Calculated properties

formula & case & functional & remark & result \\
\hline
cleavage of the Zr–O bond by aqueous HF$_2$⁻ in the ZrF$_3$-OZr(OH)$_3$ cluster model of ZrO$_2$ & 1 M etchant, 3 more waters treated explicitly, bond from the metal to the incoming group forms first & r²SCAN-D4/SMD//B3LYP-D4 & this method missed its lab check; includes the metal's uptake of water; the metal may hold too few waters; forms with a further bridge, which can be much lower, were left out & ΔG of TS2 relative to the separated reactants (Zr–F formation and Zr–O cleavage, 25 °C) -103.2 kJ/mol \\
aqueous-phase HF$_2$⁻ + Ge(OGeH$_3$)$_3$-GeH$_3$ step cleaving the Ge-Ge bond (cluster representation of germanium with native oxide) & extra explicit waters: 3, etchant: 1 M, mechanism: associative & ωB97M-V/C-PCM//B3LYP-D4 & this method missed its lab check; no saddle was found, so a constrained structure stands in for it & free energy of the Ge–Ge cleavage transition state TS2 at 25 °C relative to the reactants at infinite separation 148.2 kJ/mol \\
the aqueous cleavage of the Si-N bond of Si(SiH3)3-NHSiH3 (a cluster model of silicon-rich nitride) by HF & 3 further explicit waters, etchant at 1 mol/L, associative path & r²SCAN-D4/SMD//B3LYP-D4 & this method missed its lab check; no saddle was found, so a constrained structure stands in for it & free energy of the second transition state (Si–N bond breaking) relative to the isolated reactants at 25 °C 15.5 kJ/mol \\
aqueous Si-Br scission on post-halogen-etch Si (Si(SiH$_3$)$_3$-Br cluster) with F⁻ as the attacking species & extra explicit waters: 3, etchant: 1 M, mechanism: associative & ωB97M-V/SMD//B3LYP-D4 & this method missed its lab check; no saddle was found, so a constrained structure stands in for it & free energy of the second transition state (Si–Br bond breaking) relative to the isolated reactants at 25 °C -38.4 kJ/mol \\
cleavage of the Si–Ge bond by aqueous OH⁻ in the SiH$_2$(GeH$_3$)-GeH$_3$ cluster model of SiGe & extra explicit waters: 4, etchant: 1 M, mechanism: associative & LC-ωPBE-D3(BJ)/SMD//B3LYP-D4 & this method missed its lab check; no saddle was found, so a constrained structure stands in for it & free energy of the second transition state (Si–Ge bond breaking) relative to the isolated reactants at 25 °C 55.0 kJ/mol \\
rupture of the Si–N linkage of Si(CH$_3$)$_2$(NH$_2$)-NHSiH$_3$ (a molecular model of SiCN) on attack by HF together with HCl in water & 3 extra explicit H2O, [preassociated etchant] = 1 M, associative mechanism & ωB97M-V/C-PCM//B3LYP-D4 & this method missed its lab check; in ωB97M-V/SMD it lies below a neighboring minimum, so is no barrier from that side & Gibbs free energy change from the isolated reactants to the second transition state (hydrogen transfer) at 25 °C -45.4 kJ/mol \\
OH⁻-induced splitting of the Si–N bond of the water-solvated silicon nitride cluster Si(OH)$_3$-NHSiF$_3$ & extra explicit waters: 3, etchant: 1 M, mechanism: associative & LC-ωPBE-D3(BJ)/SMD//B3LYP-D4 & this method missed its lab check; no saddle was found, so a constrained structure stands in for it & free energy of the second transition state (Si–N bond breaking) relative to the isolated reactants at 25 °C 47.1 kJ/mol \\
the aqueous cleavage of the Si-N bond of Si(CH3)(OH)2-NHSiH3 (a cluster model of SiCN) by H3PO4 with H3O⁺ & 3 further explicit waters, etchant at 1 mol/L, its parts already together, associative path & PBE0-D3(BJ)/SMD//B3LYP-D4 & this method missed its lab check; in ωB97M-V/SMD it lies below a neighboring minimum, so is no barrier from that side & free energy of the second transition state (Si–N bond breaking) relative to the isolated reactants at 25 °C 11.2 kJ/mol \\